According to the study of a defect (r²SCAN+rVV10, against HSE06's band edges), the point defect Ti_Al in Al2SbAs in I-42d has a defect's formation energy in mid-gap, under the growth that favours it of 1.79 eV. According to r2SCAN, Zr15GeO32 in P1 has a shear modulus of 86 GPa and a Young's modulus of 227 GPa. According to DD-r²SCANH with spin-orbit coupling, silver(I) tricyanomethanide (AgC4N3) in Ima2 has an excess of the least direct gap over the band gap by DD-r2SCANH of 0.08 eV. According to r2SCAN, La3AsN2 in Pmmn has a bulk modulus of 66 GPa. At the r2SCAN level, Ag16Cd7MoSi8O32 in P1 shows a density of 6.45 g/cm³, an energy above competing phases of 147 meV/atom and a cohesive energy of 4.40 eV/atom. At the r²SCAN+rVV10 level, Ga4SbP3 in Amm2 shows a density of 4.65 g/cm³, an energy above competing phases of 69 meV/atom and a cohesive energy of 3.56 eV/atom. According to r2SCAN, interstitial C in Hf8C2O in C2/m has a binding energy of one added C atom of 1.41 eV, a volume that one added C atom takes up of 3.0 Å³ and a change of the cell's net moment with one C atom added of 0.00 μB. At the r²SCAN+rVV10 level, La3RhSb in Pnma shows a net moment of 0.00 μB per atom. At the r²SCAN+rVV10 level, the (231) surface of CrAu4 in I4/m shows a work function of 5.01 eV. According to r2SCAN, the (001) face of Ba4Sn11RuO16 in P1 has a surface energy of 0.37 J/m². According to r²SCAN+rVV10, the (021) face of zirconium digermanide (ZrGe2) in Cmcm has a surface energy of 1.35 J/m². According to r2SCAN, WSi15C16 in Cm has a largest atomic moment of 0.75 μB, a magnetisation of 0.00 T and a lead of parallel spins over the best other order of -8 meV per magnetic atom. According to r²SCAN+rVV10, the neutral point defect V_Sb in Ho6RhSb2 in P-62m (remark: 4f moments left out) has a change of the net moment by a vacancy of -1.9 μB. At the r2SCAN level, the (021) face of Zn16AsSe15 in Cm shows a surface energy of 0.39 J/m². At the r²SCAN+U level, Li23AgMn4Cl32 in C2/m shows an energy of formation of -1.92 eV per atom. At the r²SCAN+U level, the (01-12) surface of Zn2Fe3CrO8 in R-3m (remark: may be polar) shows a surface energy of 1.55 J/m².